According to r2SCAN+rVV10, C15H17ClN2O (space group P-1, No. 2) has a stiffness coefficient c45 of -0.3 GPa, a stiffness coefficient c46 of 1.0 GPa and a stiffness coefficient c56 of 1.1 GPa.

According to r2SCAN, RbCOF3 (space group P21/c, No. 14) has a mh* along b of 35 m₀ and a mh* (⊥ bc plane) of 45 m₀.

According to r2SCAN, SrPtCuAl5 intermetallic (space group Imm2, No. 44) has a stiffness coefficient c44 of 53.6 GPa, a stiffness coefficient c55 of 56.7 GPa and a stiffness coefficient c66 of 71.0 GPa.

According to r2SCAN, calcium iridium palladium silicide (Ca2IrPd3Si4) (space group P-4m2, No. 115) has a product of resistivity and electron mean free path along the least favourable axis of 40.4 ×10⁻¹⁶ Ω m².

At the r2SCAN level, SrHgCd intermetallic (space group P-6m2, No. 187) shows a V/N of 29.0 A^3/atom.

According to r2SCAN, Mo3Rh2Ir3 intermetallic (space group Immm, No. 71) has a ħω_p (intraband, unscreened) of 5.77 eV, a lowest principal unscreened plasma frequency of 4.91 eV, a plasmonic quality factor −ε1/ε2 at 633 nm of 0.15, a solar energy absorption of an opaque layer of 29 %, a visible transmittance T_vis at a film thickness of 10 nm of 8 % and a bandwidth of hyperbolic dispersion of 0.00 eV.

According to r2SCAN+rVV10, AuSb2Xe2F12 (space group P-1, No. 2) has a stiffness coefficient c11 of 24.9 GPa, a stiffness coefficient c12 of 16.8 GPa, a stiffness coefficient c13 of 8.2 GPa, a stiffness coefficient c22 of 31.3 GPa, a stiffness coefficient c23 of 8.7 GPa and a stiffness coefficient c33 of 30.1 GPa.

At the r2SCAN level, potassium indium zirconium fluoride (KInZrF6) (space group P-31c, No. 163) shows a conduction-band effective mass of 0.89 m₀.